DFT results

When sodium hexafluoroscandate [P21/c] is calculated with r2SCAN, the D_calc is 2.94 g/cm3 and the cohesive energy is 4.77 eV per atom. As measured, it has a density of 2.87 g/cm³ (β, X-ray density, X-ray diffraction).